First-principles data

Compound & Symmetry & System & Theory & Density of states within about 0.4 eV of the Fermi energy [states/eV per atom] \\
\hline
δ′-Ti2N & I41/amd & - & DFT (r2SCAN) & 0.444 \\
monoclinic GePb$_{3}$C$_{3}$Sn & Cm, no. 8 & - & DFT (LDA) & 0.086 \\
tetragonal molybdenum monoboride (110) & - & thickness t = 5.5 Å & DFT-PBEsol & 0.548 \\
orthorhombic HfZrTaNb$_{2}$N$_{5}$ & Imm2, no. 44 & - & DFT (LDA) & 0.372 \\